Simulation summary

Q: What does r²SCAN give for Li6NiSi2 in P3m1?
A: The net magnetization is 0.00 μB/atom.

Q: What does r2SCAN+rVV10 give for BiNaCs2 in P63/mmc, #194?
A: The net magnetization is 0.00 μB/atom.